NbV2MoS6 (R3)
functional: PW91
density of states N(E) averaged over approximately E_F ± 0.2 eV: 0.587 states/eV per atom
spin polarization near the Fermi level: 15.52 %
maximum spin magnetic moment on a single atom: 0.901 μ_B